Computed values

tetragonal Cu2Hf [#139], Nb_Hf, 1 in 9; r2SCAN meta-GGA; substitution energy 0.8 eV
Li2Mg2BiAs [P-4m2], In substituting for Mg, 1 in 8; PET-OMat-S (machine-learned potential); substitution energy 1.1 eV
Ba4PbSeI2 [P2/m], Cl substituting for I (site 1 of 2), 1 in 8; mBEEF (remark: doubtful: it includes the strain energy of another functional's geometry); substitution energy -0.7 eV
tetragonal AlIn2Te4 [#121], Zn_In, 1 in 8; DFT (PBEsol); substitution energy -0.6 eV